β-TeO2 (space group Pbca) / HSE06, on r2SCAN's cells / dE_g/d(ln V) (HSE06): 2.73 eV
LiCu3S2 (space group P21) / HSE06 under pressure (with r2SCAN's cells and pressures) / dE_g/d(ln V) (HSE06): 2.55 eV / derivative of the minimum direct HSE06 bandgap with respect to ln V: 2.55 eV
orthorhombic CsCuBr2 (space group Cmcm, No. 63) / HSE06 under pressure (with r2SCAN's cells and pressures) / dE_g/d(ln V) (HSE06): -2.45 eV / derivative of the minimum direct HSE06 bandgap with respect to ln V: -2.45 eV
TlRa2TaO6 (space group Fm-3m) / HSE06 under pressure (with r2SCAN's cells and pressures) / dE_g/d(ln V) (HSE06): -10.13 eV / derivative of the minimum direct HSE06 bandgap with respect to ln V: -12.97 eV
orthorhombic K2NaAlP2 (space group Ibam, No. 72) / HSE06 under pressure (with r2SCAN+rVV10's cells and pressures) / dE_g/d(ln V) (HSE06): -6.02 eV / derivative of the minimum direct HSE06 bandgap with respect to ln V: -5.89 eV
cubic Ca8Se7 (space group Fm-3m, No. 225) / HSE06, on r2SCAN's cells / dE_g/d(ln V) (HSE06): 0.95 eV / pressure coefficient of the HSE06 band gap: -20.4 meV per GPa
rhombohedral Na2AgSbI6 (space group R3, No. 146) / HSE06 under pressure (with r2SCAN's cells and pressures) / dE_g/d(ln V) (HSE06): -0.69 eV
tetragonal ordered Cs0.5Rb1.5S (space group P-4m2, No. 115) / HSE06 under pressure (with r2SCAN's cells and pressures) / dE_g/d(ln V) (HSE06): -2.16 eV / derivative of the minimum direct HSE06 bandgap with respect to ln V: -2.38 eV
orthorhombic SrAu2GeSe4 (space group I222, No. 23) / HSE06 under pressure (with r2SCAN+rVV10's cells and pressures) / dE_g/d(ln V) (HSE06): 7.07 eV / derivative of the minimum direct HSE06 bandgap with respect to ln V: 7.07 eV
orthorhombic Ba2CaGaTe4I (space group Cmc21, No. 36) / HSE06, on r2SCAN's cells / dE_g/d(ln V) (HSE06): 0.70 eV / pressure coefficient of the HSE06 band gap: -27.3 meV per GPa
vacancy-ordered double perovskite Cs2TeBr6 / HSE06 under pressure (with r2SCAN's cells and pressures) / dE_g/d(ln V) (HSE06): 2.24 eV / derivative of the minimum direct HSE06 bandgap with respect to ln V: 1.40 eV
orthorhombic RbAgF2 (space group Cmcm, No. 63) / HSE06, on r2SCAN's cells / dE_g/d(ln V) (HSE06): 2.52 eV / pressure coefficient of the HSE06 band gap: -84.2 meV per GPa
tetragonal CsLi2BP2 (space group I4/mmm, No. 139) / HSE06 under pressure (with r2SCAN's cells and pressures) / dE_g/d(ln V) (HSE06): 0.87 eV / derivative of the minimum direct HSE06 bandgap with respect to ln V: 0.78 eV
cubic Cu3GaTiSe4 (space group P-43m, No. 215) / HSE06 under pressure (with r2SCAN's cells and pressures) / dE_g/d(ln V) (HSE06): 5.56 eV / derivative of the minimum direct HSE06 bandgap with respect to ln V: 5.56 eV
tetragonal LiCuO (space group I4/mmm, No. 139) / HSE06 under pressure (with r2SCAN's cells and pressures) / dE_g/d(ln V) (HSE06): 2.37 eV / derivative of the minimum direct HSE06 bandgap with respect to ln V: 1.51 eV
tetragonal K2BaSnSe4 (space group I-42m, No. 121) / HSE06, on r2SCAN's cells / dE_g/d(ln V) (HSE06): -1.15 eV / pressure coefficient of the HSE06 band gap: 52.4 meV per GPa
AgI (space group F-43m) / HSE06 under pressure (with r2SCAN+rVV10's cells and pressures) / dE_g/d(ln V) (HSE06): 0.19 eV / derivative of the minimum direct HSE06 bandgap with respect to ln V: 0.19 eV
tetragonal CsNa2Pb2Cl7 (space group I4/mmm, No. 139) / HSE06, on PBEsol's cells / dE_g/d(ln V) (HSE06): 2.27 eV / pressure coefficient of the HSE06 band gap: -118.1 meV per GPa
rhombohedral K3Na2Se4I (space group R-3m, No. 166) / HSE06 under pressure (with r2SCAN+rVV10's cells and pressures) / dE_g/d(ln V) (HSE06): -0.33 eV / derivative of the minimum direct HSE06 bandgap with respect to ln V: -0.33 eV
rock-salt CaSe (space group Fm-3m, No. 225) / HSE06, on r2SCAN+rVV10's cells / dE_g/d(ln V) (HSE06): 2.62 eV / pressure coefficient of the HSE06 band gap: -48.7 meV per GPa
triclinic LiAgAs2S4 (space group P1, No. 1) / HSE06 under pressure (with r2SCAN's cells and pressures) / dE_g/d(ln V) (HSE06): 3.46 eV / derivative of the minimum direct HSE06 bandgap with respect to ln V: 3.43 eV
Rb4CuAlTe4 (space group I222) / HSE06 under pressure (with r2SCAN+rVV10's cells and pressures) / dE_g/d(ln V) (HSE06): -3.48 eV / derivative of the minimum direct HSE06 bandgap with respect to ln V: -3.48 eV
Na4SrP2 (space group R-3m) / HSE06, on r2SCAN's cells / dE_g/d(ln V) (HSE06): -3.66 eV / pressure coefficient of the HSE06 band gap: 112.7 meV per GPa